Simulation summary

* CaPdCl6 (space group P-31c): r2SCAN+rVV10 electrons per atom (filled shells, Pd 4d) 8.2, band centre from the valence band top (filled shells, Pd 4d) -3.31 eV, electrons per atom (filled shells, Cl 3p) 5.4, band centre from the valence band top (filled shells, Cl 3p) -1.36 eV
* Na3La2CeTe6 (space group C2/m): r2SCAN+rVV10 electrons per atom (filled shells, Te 5s) 1.7, band centre from the valence band top (filled shells, Te 5s) -10.50 eV, electrons per atom (filled shells, Te 5p) 4.7, band centre from the valence band top (filled shells, Te 5p) -2.09 eV
* Zr-Co-Zn compound ZrCoZn3 (space group P21/m, No. 11): r²SCAN electrons per atom (filled shells, Zr 4d) 3.6, band centre from the Fermi level (filled shells, Zr 4d) -2.00 eV, electrons per atom (filled shells, Co 3d) 7.9, band centre from the Fermi level (filled shells, Co 3d) -2.21 eV, electrons per atom (filled shells, Zn 3d) 9.9, band centre from the Fermi level (filled shells, Zn 3d) -7.48 eV
* La3Si5 (space group Cmcm): r²SCAN electrons per atom (filled shells, La 5d) 2.3, band centre from the Fermi level (filled shells, La 5d) -2.74 eV, electrons per atom (filled shells, La 4f) 0.2, band centre from the Fermi level (filled shells, La 4f) -1.75 eV, electrons per atom (filled shells, Si 3p) 2.7, band centre from the Fermi level (filled shells, Si 3p) -3.50 eV
* bismuth palladium telluride BiPdTe (space group Pmn21, No. 31): r2SCAN+rVV10 electrons per atom (filled shells, Bi 6s) 1.9, band centre from the Fermi level (filled shells, Bi 6s) -11.13 eV, electrons per atom (filled shells, Bi 6p) 3.0, band centre from the Fermi level (filled shells, Bi 6p) -3.23 eV, electrons per atom (filled shells, Pd 4d) 9.2, band centre from the Fermi level (filled shells, Pd 4d) -3.55 eV
* rubidium niobium vanadium chloride Rb2Nb6VCl18 (space group R-3, No. 148): r2SCAN+U electrons per atom (filled shells, Rb 4p) 6.0, band centre from the valence band top (filled shells, Rb 4p) -11.17 eV, electrons per atom (filled shells, Nb 4d) 3.8, band centre from the valence band top (filled shells, Nb 4d) -3.08 eV, electrons per atom (filled shells, V 3d) 3.5, band centre from the valence band top (filled shells, V 3d) -0.95 eV
* ordered Zr0.5Ti0.5Sb0.5P0.5 (space group P-3m1, No. 164): r²SCAN electrons per atom (filled shells, Sb 5p) 3.6, band centre from the Fermi level (filled shells, Sb 5p) -2.95 eV, electrons per atom (filled shells, P 3p) 3.8, band centre from the Fermi level (filled shells, P 3p) -4.06 eV
* Mg2AuZn (space group Cmcm): r²SCAN electrons per atom (filled shells, Au 5d) 9.8, band centre from the Fermi level (filled shells, Au 5d) -5.43 eV, electrons per atom (filled shells, Zn 3d) 10, band centre from the Fermi level (filled shells, Zn 3d) -7.78 eV
* cesium manganese tin oxide CsMnSn3O8 (space group P1, No. 1): r2SCAN+U electrons per atom (filled shells, Sn 5p) 0.9, band centre from the valence band top (filled shells, Sn 5p) -4.89 eV, electrons per atom (filled shells, O 2p) 5.1, band centre from the valence band top (filled shells, O 2p) -3.37 eV
* C4H10Sb (space group P-1): r2SCAN+rVV10 electrons per atom (filled shells, H 1s) 0.7, band centre from the valence band top (filled shells, H 1s) -6.14 eV
* Pt7InGe2Bi2 (space group I4/mmm): r²SCAN electrons per atom (filled shells, Ge 4s) 1.5, band centre from the Fermi level (filled shells, Ge 4s) -8.62 eV, electrons per atom (filled shells, Ge 4p) 2.6, band centre from the Fermi level (filled shells, Ge 4p) -3.48 eV, electrons per atom (filled shells, Bi 6s) 1.9, band centre from the Fermi level (filled shells, Bi 6s) -11.01 eV
* calcium hafnium zirconium nitride CaHf2Zr3N6 (space group C2/m, No. 12): r²SCAN electrons per atom (filled shells, Hf 5d) 2.3, band centre from the Fermi level (filled shells, Hf 5d) -4.69 eV, electrons per atom (filled shells, Zr 4d) 2.4, band centre from the Fermi level (filled shells, Zr 4d) -4.17 eV, electrons per atom (filled shells, N 2p) 4.2, band centre from the Fermi level (filled shells, N 2p) -4.97 eV